First-principles data

Crystal, Space group, System, Theory, Remark, E_surf [J m-2]
Zr4FeCu3, "P4/mmm, no. 123", "(110) face, 9.0 Å film", r²SCAN, doubtful, 1.71